DFT results

crystal & system & method & remark & result \\
\hline
SiO₂/Si(110) stack & O vacancy (charge 0; 4.7 Å into the amorphous SiO2 from the interface; nearest its centre are Si at 1.1 Å, Si at 1.4 Å and O at 2.1 Å) in a stack & PBEsol on HSE06 geometries & atoms' shifts narrowly missed their lab check; one small model of the interface & initial-state Si 2p binding-energy shift caused by the defect (one atom 1.1 Å from the defect's centre) -0.22 eV; initial-state Si 2p binding-energy shift caused by the defect (one atom 1.4 Å from the defect's centre) -0.24 eV; initial-state O 1s binding-energy shift caused by the defect (one atom 2.1 Å from the defect's centre) 0.02 eV; initial-state O 1s binding-energy shift caused by the defect (one atom 2.3 Å from the defect's centre) 0.00 eV; initial-state O 1s binding-energy shift caused by the defect (one atom 2.4 Å from the defect's centre, the lower in value of 2 sorts there) 0.05 eV; initial-state O 1s binding-energy shift caused by the defect (one atom 2.4 Å from the defect's centre, the higher in value of 2 sorts there) 0.13 eV \\
4H-SiC/SiO₂ heterostructure formed on the polar faces & O vacancy (charge -1; spin moment 1 μB; 1.7 Å into the amorphous SiO2 from the interface at the C face (000-1) of 4H-SiC; nearest its centre are Si at 1.8 Å, O at 2.0 Å and O at 2.5 Å) in a stack & PBEsol on HSE06 geometries & atoms' shifts narrowly missed their lab check; one small model of the interface & initial-state Si 2p binding-energy shift caused by the defect (one atom 3.5 Å from the defect's centre) -0.01 eV; initial-state O 1s binding-energy shift caused by the defect (one atom 3.5 Å from the defect's centre) -0.25 eV; initial-state O 1s binding-energy shift caused by the defect (one atom 3.9 Å from the defect's centre, the lower in value of 2 sorts there) -0.94 eV; initial-state O 1s binding-energy shift caused by the defect (one atom 3.9 Å from the defect's centre, the higher in value of 2 sorts there) -0.08 eV \\
Si₄O₅N₂/Si(001) stack & interstitial H (charge 0; spin moment 1 μB; 0.4 Å into the Si from the interface; nearest its centre are H at 0.0 Å, Si at 1.5 Å and Si at 2.2 Å) in a stack & PBEsol on HSE06 geometries & atoms' shifts narrowly missed their lab check; one small model of the interface & initial-state Si 2p binding-energy shift caused by the defect (one atom 3.9 Å from the defect's centre) 0.14 eV; initial-state O 1s binding-energy shift caused by the defect (one atom 3.9 Å from the defect's centre) 0.03 eV \\
La-doped HfO2/SiO2 on Si(001) & Si dangling bond (backed by three Si) (charge +1; 0.9 Å into the Si from the Si/SiO2 interface at the channel's lower face; nearest its centre are Si at 0.0 Å, Si at 2.3 Å and Si at 2.3 Å) in a stack & PBEsol on HSE06 geometries & atoms' shifts narrowly missed their lab check; one small model of the interface & initial-state Si 2p binding-energy shift caused by the defect (one atom 3.2 Å from the defect's centre) 0.39 eV; initial-state Si 2p binding-energy shift caused by the defect (one atom 3.5 Å from the defect's centre) 0.32 eV; initial-state O 1s binding-energy shift caused by the defect (one atom 3.5 Å from the defect's centre) 0.34 eV; initial-state Si 2p binding-energy shift caused by the defect (one atom 3.7 Å from the defect's centre) 0.28 eV; initial-state Si 2p binding-energy shift caused by the defect (one atom 3.8 Å from the defect's centre, the lower in value of 2 sorts there) 0.26 eV; initial-state Si 2p binding-energy shift caused by the defect (one atom 3.8 Å from the defect's centre, the higher in value of 2 sorts there) 0.35 eV \\